MACE-MPA-0 (machine-learned potential) predicts that Pt-site Ag (next to 4 Co, 4 Ni and 4 Pt) in CoPt2Ni2 (space group No. 107) (1 out of 10) has a substitution energy of 0.97 eV.
DFT-r2SCAN gives CdNbVO6 (space group No. 38) an energy of formation of -2.33 eV per atom.
DFT-r2SCAN gives Ba2BiI (space group No. 166) an energy of formation of -1.65 eV per atom.
DFT-PBEsol predicts that Li3AgF4 (space group No. 221) (remark: doubtful) has a hole mass (harmonic mean over directions) of 1.043 m_e.
PET-OMAD-S (machine-learned potential) predicts that the (110) surface of Mg2ZrTi (space group P4mm) (4.2 Å film) has a surface energy of 1.18 J/m².
DFT-HSE06 gives the BiMnO3 (001) surface (space group No. 62) (10.8 Å thick) a net moment of 0.80 μB per atom.
r2SCAN+SOC gives the (101) surface of Ca5Pd4Ag (space group P4/mmm) (6.9 Å film) a calculated band gap of 0.00 eV.
DFT-HSE06 gives CuAg2Sn3Sb3 (space group R3) a calculated band gap of 0.00 eV.
DFT-PBEsol gives Na2CN2 (space group No. 12) an energy of formation of -0.49 eV per atom.
optB86b-vdW gives a neutral Cu-on-Au antisite (site 1 of 2) in Au3Cu5Sn8 (space group No. 164) (vs. pure elements, 48 atoms/cell) (remark: doubtful: it includes the strain energy of another functional's geometry) a defect formation energy of 0.40 eV.
HSE12 gives O-site N (site 4 of 4) in SrGa2B2O7 (space group No. 63) (3.57% N substitution) a calculated widest gap near the Fermi level of 3.148 eV, a calculated gap between filled and empty levels of 3.148 eV, a net spin moment of the cell of 1 μB and a largest spin moment on one atom of 0.496 μB.
HSE03 predicts that Ru2Cu3Al5 (space group No. 12) has a density of states within about 0.4 eV of the Fermi level of 0.257 states/eV per atom.